Calculated properties

In2AlGaSe4 in P1, +0.8% biaxial strain in the (001) plane by r2SCAN -> energy relative to the unstrained cell 0.493 meV/atom, mean in-plane stress, positive in tension 0.392 GPa
NaCaLuH6 in P-6, -1.5% biaxial strain in the (0001) plane, other dimensions held by PET-OMat-S (machine-learned potential) -> energy relative to the unstrained cell 1.879 meV/atom, mean in-plane stress, positive in tension -1.860 GPa